Simulation summary

r2SCAN+rVV10 predicts that Si on the Mn site (Si_Mn) in L12 MnPt3 (substituted fraction x = 1/8) has a density of states N(E) averaged over approximately EF ± 0.4 eV of 0.660 states/eV per atom, a spin polarisation of the electronic states near the Fermi level of 15.33 %, a total spin magnetic moment of the cell of 31.51 μ_B and a maximum site-projected spin moment of 4.110 μ_B.